hybrid DFT (HSE06) gives Mg incorporated on the Hf sublattice complexed with Ta incorporated on the Hf sublattice (Mg$_{\mathrm{Hf}}$–Ta$_{\mathrm{Hf}}$) in monoclinic HfO$_2$ in P2$_1$/c (most favourable atomic arrangement for each defect charge) (remark: the pair may not be bound; the supercell may bias an open shell's anisotropy; not checked against measurements) a ΔE$_f$ (q = -3, E$_F$ = E$_{VBM}$) at a hydrostatic volume change ΔV/V$_0$ = -1.5% of 104 meV, a ΔE$_f$ (q = -3, E$_F$ = E$_{VBM}$) at a hydrostatic volume change ΔV/V$_0$ = +1.5% of -53 meV, a change in defect formation energy at -2% biaxial strain in the (001) plane for charge state -3, with the Fermi level at the VBM of 218 meV, a change in defect formation energy at +2% biaxial strain in the (001) plane for charge state -3, with the Fermi level at the VBM of -203 meV, a change in defect formation energy at -1% strain under uniaxial stress along [100], charge state -3, Fermi level at the VBM of 138 meV and a change in defect formation energy at +1% strain under uniaxial stress along [100], charge state -3, Fermi level at the VBM of -135 meV.